Computed values

crystal; space group; case; method; remark; result
GeO2-covered Ge(001); -; "Ge atom (bonded to 3 O at 1.86 to 1.92 Å; 0.0 Å from the defect's centre; 3.4 Å into the amorphous GeO2 from the interface) at a Ge dangling bond (backed by three O) (charge -1; 3.4 Å into the amorphous GeO2 from the interface) in a stack"; PBEsol ΔSCF on HSE06 geometries; "atoms' shifts narrowly missed their lab check; one small model of the interface"; "Ge 2p binding energy shift with respect to the same atom without the defect -2.21 eV; initial-state component of the Ge 2p CLS vs. the same atom in the defect-free cell -1.97 eV; Ge 2p ΔBE, final-state part (with defect minus without, same atom) -0.24 eV"
cubic strontium difluoride; Fm-3m; cubic fluorite phase, [100] tensile loading, zero lateral and shear stresses; DFT-r2SCAN; past the first instability in r2SCAN; "energy relative to the unstrained structure at 32.5% tensile strain 483.6 meV/atom; energy relative to the unstrained structure at 35% tensile strain 554.8 meV/atom; energy relative to the unstrained structure at 37.5% tensile strain 629.3 meV/atom; energy relative to the unstrained structure at 40% tensile strain 706.7 meV/atom; energy relative to the unstrained structure at 42.5% tensile strain 786.8 meV/atom; energy relative to the unstrained structure at 45% tensile strain 869.0 meV/atom"
amorphous In-Ga-Zn-O (In:Ga:Zn = 5:1:6); -; "O atom (bonded to 1 In and 2 Zn; 2.90 Å from the defect) at an O vacancy with one H 2.4 Å away (charge -1; as H on metal; the missing O was bonded to 1 In and 2 Zn; the metals nearest to the vacant site are Zn at 1.5 Å, Zn at 1.6 Å, In at 2.4 Å, Zn at 2.8 Å and Zn at 2.9 Å)"; DFT-r2SCAN; "not checked against measurements; a learned potential made the glass; it may ionize in a larger cell; metals trap two of the electrons, and in HSE06 such forms are almost never as stable as charge +1; without the cell's charged background, about 0.2 eV higher per unit of positive charge; with the core hole its sign may differ"; "initial-state chemical shift of the O 1s binding energy from its mean in the defect-free film -0.36 eV; ΔEB(O 1s, initial state) with respect to the same site in the defect-free cell -0.04 eV"
H-containing symmetric tilt CSL boundary Σ13 (510)[001] in fcc-Cu; -; interstitial, 1.02 solute atoms/nm²; r2SCAN + Landauer transport; "this method missed its lab check on pure metals' clean boundaries; may not be converged"; "ΔRA relative to the clean boundary 0.024 fΩ m²; Sharvin-corrected specific resistance 0.137 fΩ m²; mean electron reflection probability 13.4 %; ballistic Landauer conductance per unit area 0.9783 ×10¹⁵ S/m²"
InF3 bulk phase; R-3c; etch reaction InF3(s) + 2 Hdmae(g) → InF(dmae)2(g) + 2 HF(g) (dmae = 2-dimethylaminoethoxide); rev-vdW-DF2//r2SCAN+rVV10; only r2SCAN+rVV10 has a lab check's verdict; overall reaction energy per removed atom 1.75 eV
non-crystalline HfO2 carrying 6.7 fluorine atoms per nm² of surface; -; "C atom (bonded to 3 C and Ru; one of 2 alike) of intact adsorbed Ru(EtCp)2, at a coverage of 0.84/nm²"; PBEsol ΔSCF on r2SCAN+rVV10 geometries; "not checked against measurements; one small patch, and a learned potential made the glass; the surface is metastable, as it has a lower form"; core-level C 1s binding-energy shift (relative to C bonded to 3 C and Ru in gaseous Ru(EtCp)2) 0.20 eV
SiH3SiHSiH3 adsorbed on Si-terminated MnP-type RhSi(011) (axes b < a < c) precovered with 4.4 CH2CHCH2 per nm²; -; surface cell area 1.58 nm²; r2SCAN+rVV10//rev-vdW-DF2; "the same calculation in rev-vdW-DF2 missed its lab check on clean surfaces; the layer rearranges into a higher form than its reference, and a lower one may exist; a pose with a barely broken bond is lower; an adsorbed state may be short-lived"; formation energy relative to SiH4(g) and H2(g) -0.52 eV
h-BN; P63/mmc; C on N's site next to Mg on B's site, at the measured lattice, charge +1, spin 1/2, about Cs symmetry, nucleus: B with 2 N at 1.42 to 1.45 Å and 1 C at 1.49 Å, 2.93 Å from the atom with the most spin, mean of 2 alike; DFT-HSE06; in a test radical the isotropic part was over 25% off the all-electron value; "smallest-magnitude principal value of the ¹¹B hyperfine tensor 7.17 MHz; intermediate-magnitude principal value of the ¹¹B hyperfine tensor 11.2 MHz; largest-magnitude principal value of the ¹¹B hyperfine tensor 13.8 MHz; part of the ¹¹B hyperfine constant a_iso due to core-electron spin polarization -0.68 MHz"